bare Cu(111), RuO4 adsorbed on a full inhibitor layer of 2,2,6,6-tetramethyl-3,5-heptanedione (enol) (bound by Hthd → C11H19O2* + ½ H2; 1.3 per nm²), less one molecule per cell,, 1.48 nm² cell, gas at 10 Pa; transition-state theory on r2SCAN+rVV10 (remark: not checked against measurements; a better pose may have been missed; the inhibitors move aside, over an unknown barrier; with estimated vibrations); log10 of the equilibrium fractional coverage by the intact molecule at 250 °C, ignoring reactions 0.0
amorphous MoO3 slab with a surface OH density of 4.1 per nm², modeling the native oxide on molybdenum, HfCl4 adsorbed on a full inhibitor layer of aniline (bound by aniline + OH* → C6H6N* + H2O; 2.7 per nm²), less one molecule per cell,, 1.46 nm² supercell, gas pressure 10 Pa; transition-state theory on optB88-vdW//r2SCAN+rVV10 (remark: not checked against measurements; one patch of a glass that a learned potential made; with estimated vibrations); log10 of the equilibrium fractional coverage by the intact molecule at 250 °C, ignoring reactions -0.4
amorphous Si3N4 with 4.3 NH2 and 4.3 NH per nm², tetrakis(tert-butoxo)hafnium adsorbed on a full inhibitor layer of acetylacetone (enol) (bound by Hacac + NH2* → C5H7O2* + NH3; 3.4 per nm²), 1.16 nm² cell, gas at 10 Pa; transition-state theory on HSE06-D3(BJ)//r2SCAN+rVV10 (remark: not checked against measurements; crowded by its periodic images; one patch of a glass that a learned potential made; the slab has a lower form; with estimated vibrations); log10 of the equilibrium fractional coverage by the intact molecule at 250 °C, ignoring reactions -8.2
a-Al2O3 (7.2 OH/nm²), WF6 adsorbed on a full inhibitor layer of bis(dimethylamino)dimethylsilane (bound by SiMe2(NMe2)2 + H* → SiC4H12N* + C2H7N; 1.8 per nm²), 1.11 nm² supercell, gas pressure 10 Pa; transition-state theory on rev-vdW-DF2//r2SCAN+rVV10 (remark: not checked against measurements; one patch of a glass that a learned potential made; the slab has a lower form; with estimated vibrations); log10 of the equilibrium fractional coverage by the intact molecule at 400 °C, ignoring reactions -10.2
bare Ru(0001), (cyclopentadienyl)tris(dimethylamido)hafnium adsorbed on a full inhibitor layer of aniline (bound by aniline → C6H6N* + ½ H2; 1.9 per nm²), less one molecule per cell,, 1.57 nm² cell, gas at 10 Pa; transition-state theory on optB88-vdW//r2SCAN+rVV10 (remark: not checked against measurements; with estimated vibrations); log10 of the equilibrium fractional coverage by the intact molecule at 250 °C, ignoring reactions -1.1
bare (100) face of TiN, tricarbonyl(trimethylenemethane)ruthenium adsorbed on a full inhibitor layer of butylamine (bound by BuNH2 → C4H10N* + ½ H2; 5.6 per nm²), 1.78 nm² supercell, gas pressure 10 Pa; transition-state theory on optB88-vdW//r2SCAN+rVV10 (remark: not checked against measurements; its electronic state is in doubt; with estimated vibrations); log10 of the equilibrium fractional coverage by the intact molecule at 250 °C, ignoring reactions -10.6
clean Mo(110), pyrrole adsorbed, 1.12 nm² supercell, gas pressure 10 Pa; transition-state theory on optB88-vdW//r2SCAN+rVV10 (remark: not checked against measurements); log10 of the equilibrium fractional coverage by the intact molecule at 250 °C, ignoring reactions 0.0
a-SiO2 (4.1 OH/nm²), Mo(CO)6 adsorbed on a full inhibitor layer of (dimethylamino)trimethylsilane (bound by SiMe3(NMe2) + H* → SiC3H9* + C2H7N; 2.8 per nm²), less one molecule per cell,, 1.45 nm² supercell, gas pressure 10 Pa; transition-state theory on HSE06-D3(BJ)//r2SCAN+rVV10 (remark: not checked against measurements; one patch of a glass that a learned potential made; the slab has a lower form; with estimated vibrations); log10 of the equilibrium fractional coverage by the intact molecule at 250 °C, ignoring reactions -6.7
AlN(0001) with 75% of the surface Al atoms bearing NH2 and 25% bearing NH3, methoxo(methyl)bis(methylcyclopentadienyl)hafnium adsorbed, 1.00 nm² supercell, gas pressure 10 Pa; transition-state theory on optB88-vdW//r2SCAN+rVV10 (remark: not checked against measurements; the polar slab has an unscreened field); log10 of the equilibrium fractional coverage by the intact molecule at 250 °C, ignoring reactions -5.0
clean C54-TiSi2(001), tetrakis(dimethylamido)hafnium adsorbed on a full inhibitor layer of acetic acid (bound by AcOH → C2H3O2* + H*; 3.2 per nm²), 1.57 nm² supercell, gas pressure 10 Pa; transition-state theory on r2SCAN+rVV10 (remark: not checked against measurements; the slab has a lower form; with estimated vibrations); log10 of the equilibrium fractional coverage by the intact molecule at 250 °C, ignoring reactions -7.3
a-HfO2 (6.7 OH/nm²), bis(ethylcyclopentadienyl)ruthenium adsorbed on a full inhibitor layer of 3-hexyne (bound by hexyne + H* → C6H11*; 2.5 per nm²), 1.19 nm² supercell, gas pressure 10 Pa; transition-state theory on HSE06-D3(BJ)//r2SCAN+rVV10 (remark: not checked against measurements; one patch of a glass that a learned potential made; with estimated vibrations); log10 of the equilibrium fractional coverage by the intact molecule at 250 °C, ignoring reactions -7.9
Cu2O(100) with 5.6×10¹⁴ cm⁻² bridging OH (copper native oxide model), tricarbonyl(trimethylenemethane)ruthenium adsorbed on a full inhibitor layer of bis(dimethylamino)dimethylsilane (bound by SiMe2(NMe2)2 + H* → SiC4H12N* + C2H7N; 1.4 per nm²), 1.43 nm² supercell, gas pressure 10 Pa; transition-state theory on HSE06-D3(BJ)//r2SCAN+rVV10 (remark: not checked against measurements; with estimated vibrations); log10 of the equilibrium fractional coverage by the intact molecule at 250 °C, ignoring reactions -7.7